Computed values

When TaVW3 (Cmcm, no. 63) is calculated with r²SCAN, the resistivity × MFP, worst axis is 13.6 ×10⁻¹⁶ Ω m².